rhombohedral Mn3YO5 in R-3m; r2SCAN; G-modulus: 45 GPa; Young's modulus (Y): 123 GPa
trigonal Ga2Sc3 in P-3m1; r2SCAN; G-modulus: 15 GPa; Young's modulus (Y): 43 GPa
orthorhombic Pt3RuLa4 in Pmm2; r2SCAN; G-modulus: 22 GPa; Young's modulus (Y): 61 GPa
Ti12Mn12N5 in F-43m; PBEsol; G-modulus: 124 GPa; Young's modulus (Y): 314 GPa
monoclinic Mn3Ba3O7 in Cc; r2SCAN; G-modulus: 51 GPa; Young's modulus (Y): 128 GPa
Ti3V2N5 in P63/mmc; PBEsol; G-modulus: 208 GPa; Young's modulus (Y): 513 GPa
orthorhombic Ni2CoB in Pnma; r2SCAN; G-modulus: 89 GPa; Young's modulus (Y): 237 GPa
LiTiO2 in Pmc21; r2SCAN; G-modulus: 85 GPa; Young's modulus (Y): 210 GPa
tetragonal Ba4Li5B30 in P4/m; PBEsol; G-modulus: 134 GPa; Young's modulus (Y): 308 GPa
In4C3PH11F12 in Cm; r2SCAN; G-modulus: 23 GPa; Young's modulus (Y): 59 GPa
cubic Al9Ga6PtSc16 in Fm-3m; r2SCAN; G-modulus: 36 GPa; Young's modulus (Y): 95 GPa
hexagonal CrMoK2As2 in P-6; r2SCAN; G-modulus: 10 GPa; Young's modulus (Y): 26 GPa
monoclinic Ti2Hf3N6 in C2/m; r2SCAN; G-modulus: 160 GPa; Young's modulus (Y): 389 GPa
triclinic V3SnO8 in P1; r2SCAN+U; G-modulus: 99 GPa; Young's modulus (Y): 257 GPa
monoclinic Fe2Ni3Mg6O12 in C2/m; r2SCAN+U; G-modulus: 112 GPa; Young's modulus (Y): 275 GPa
cubic Fe11Si5 in Pm-3m; r2SCAN; G-modulus: 106 GPa; Young's modulus (Y): 276 GPa
LiRh2Al in Fm-3m; r2SCAN; G-modulus: 77 GPa; Young's modulus (Y): 200 GPa
MnPd4H in P4/mmm; r2SCAN; G-modulus: 57 GPa; Young's modulus (Y): 153 GPa
Cu2GeO4 in P42/mcm; r2SCAN+U; G-modulus: 31 GPa; Young's modulus (Y): 86 GPa
hexagonal FeN in P63mc; r2SCAN; G-modulus: 58 GPa; Young's modulus (Y): 156 GPa
La5Al12 in C2/m; r2SCAN; G-modulus: 42 GPa; Young's modulus (Y): 103 GPa
hexagonal Sc2Te in P63/mmc; r2SCAN+rVV10; G-modulus: 33 GPa; Young's modulus (Y): 84 GPa
Fe2O(SO4)2·8H2O in P-1; r2SCAN+U+rVV10; G-modulus: 7 GPa; Young's modulus (Y): 17 GPa
rhombohedral Al4C3 in R-3m; r2SCAN; G-modulus: 124 GPa; Young's modulus (Y): 300 GPa
Ra2RhO5 in Pnma; r2SCAN; G-modulus: 42 GPa; Young's modulus (Y): 107 GPa
Tm3ScS6 in Ia-3; r2SCAN; G-modulus: 33 GPa; Young's modulus (Y): 85 GPa
K7Ti7SbTe13 in P1; r2SCAN; G-modulus: 18 GPa; Young's modulus (Y): 47 GPa
orthorhombic SnCdGeSb2 in Imma; r2SCAN+rVV10; G-modulus: 18 GPa; Young's modulus (Y): 48 GPa
rhombohedral Al4PdNiFe2 in R-3m; r2SCAN+rVV10; G-modulus: 92 GPa; Young's modulus (Y): 226 GPa
Ba2ZrMoO6 in Cm; r2SCAN+U; G-modulus: 98 GPa; Young's modulus (Y): 245 GPa
rhombohedral CuFeSb in R3m; r2SCAN; G-modulus: 35 GPa; Young's modulus (Y): 93 GPa
tetragonal Pt4Fe2ReW in P4/mmm; r2SCAN; G-modulus: 123 GPa; Young's modulus (Y): 320 GPa